DFT results

At the r2SCAN+D3(BJ) level, a two-dimensional structure of PtSn3S8 (P2/m) (2 monolayers) shows a VBM depth below vacuum of 6.71 eV.

At the GGA-PBEsol level, ScKSe2(11-20) (R-3m) (7.9 Å thick) shows a VBM depth below vacuum of 4.64 eV.